First-principles data

Q: What does r²SCAN+rVV10 give for perovskite BaTiO$_{3}$ with 4 Ti replaced by Zr in a supercell of 8 formula units (one quasi-random cell, stress-free, space group Cc) (remark: not checked against measurements)?
A: The calculated band gap is 3.03 eV.